Computed values

[DFT-HSE06] Sr₂Ag₂ZrS₅ [C2/m]: average nearest-neighbor distance around S (CN = 2) = 2.566 angstrom
[DFT-r2SCAN] Sr2Cu3S4O [Imm2]: average nearest-neighbor distance around S (CN = 2) = 2.291 angstrom
[DFT-r2SCAN] BaPdSeS [P2₁/m]: average nearest-neighbor distance around S (CN = 2) = 2.368 angstrom, average nearest-neighbor distance around Se (CN = 2) = 2.495 angstrom
[DFT-HSE06] BaAu2SnSe2S2 [C2]: average nearest-neighbor distance around S (CN = 2) = 2.376 angstrom, average nearest-neighbor distance around Se (CN = 2) = 2.492 angstrom
[DFT-PBEsol] BaAg₂SnSe₂STe [P1]: average nearest-neighbor distance around S (CN = 2) = 2.456 angstrom
[DFT-r2SCAN] Ga₂AlAsS₃ [Cm]: average nearest-neighbor distance around S (CN = 2) = 2.284 angstrom
[DFT-PBEsol] BaAg2SnSeS2Te [P1]: average nearest-neighbor distance around S (CN = 2) = 2.454 angstrom
[DFT-HSE06] RbAlS2 [C2/c]: average nearest-neighbor distance around S (CN = 2) = 2.251 angstrom
[DFT-HSE06] SnGe₂SiSe₇S [P1]: average nearest-neighbor distance around S (CN = 2) = 2.279 angstrom
[DFT-r2SCAN] Ga₅N₃SeS₂ [Pmm2]: average nearest-neighbor distance around S (CN = 2) = 2.265 angstrom
[rev-vdW-DF2] GeSSe [P2₁/c]: average nearest-neighbor distance around S (CN = 2) = 2.248 angstrom
[HSE06+D3] diphosphorus trisulfide (P₂S₃) [P2₁/c]: average nearest-neighbor distance around S (CN = 2) = 2.118 angstrom
[DFT-HSE06] Ca₂Ti₂S₃O₃ [Fmm2]: average nearest-neighbor distance around S (CN = 2) = 2.452 angstrom
[DFT-r2SCAN] ordered In₀.₅Al₀.₅S [C2/m]: average nearest-neighbor distance around S (CN = 2) = 2.246 angstrom